crystal; space group; system; method; calculated blueshift of the optical absorption onset from the electronic band gap [eV]; variation of the optical absorption onset with polarisation [eV]; optical absorption coefficient α at 589 nm [per μm]; theoretical maximum solar cell efficiency for a film 500 nm thick [%]; real part of the complex refractive index at 589 nm; optical birefringence at 589 nm
Ca2MgGaN3; Cm, no. 8; gap: HSE06, wavelength: 589, thickness: 500; an independent-particle absorption spectrum (r2SCAN, shifted to HSE06's gap); 0.05; 0.42; 1.11; 19.5; 2.55; 0.326